Calculated properties

Calculations on BiAl2Te4 [I4/m] with r2SCAN+rVV10 yield a net spin moment of 0.00 μ_B/atom.
With r2SCAN+U, we obtain for CuO (copper(II) oxide) [No. 87] a net spin moment of 0.00 μ_B/atom.
Calculations on Y<sub>3</sub>Mn<sub>2</sub>Fe<sub>7</sub> [No. 166] with r2SCAN meta-GGA yield a net spin moment of 1.81 μ_B/atom.
With r2SCAN meta-GGA, we obtain for Rb<sub>3</sub>Na<sub>2</sub>RhF<sub>9</sub> [No. 164] a net spin moment of 0.00 μ_B/atom.
With r2SCAN+rVV10, we obtain for Cu<sub>2</sub>I<sub>8</sub>U [C2/m, monoclinic] a net spin moment of 0.00 μ_B/atom.
With r2SCAN meta-GGA, we obtain for Ti<sub>6</sub>ZnAl<sub>3</sub> [No. 11] a net spin moment of 0.00 μ_B/atom.
Calculations on Sr<sub>2</sub>Cu(SeO<sub>3</sub>)<sub>2</sub>Cl<sub>2</sub> [No. 14] with r2SCAN+U yield a net spin moment of 0.00 μ_B/atom.
Calculations on KCa<sub>2</sub>CeBr<sub>8</sub> [No. 10] with r2SCAN+U yield a net spin moment of 0.08 μ_B/atom.
Calculations on Li<sub>2</sub>SrMnCl<sub>6</sub> [No. 146] with r2SCAN+U yield a net spin moment of 0.50 μ_B/atom.
With r2SCAN meta-GGA, we obtain for MnRh<sub>2</sub>Ir [No. 139] a net spin moment of 0.00 μ_B/atom.
With r2SCAN+rVV10, we obtain for MnCPH6Cl3 [P1] a net spin moment of 0.00 μ_B/atom.
Calculations on CsCaCuF6 [Imma] with r2SCAN meta-GGA yield a net spin moment of 0.00 μ_B/atom.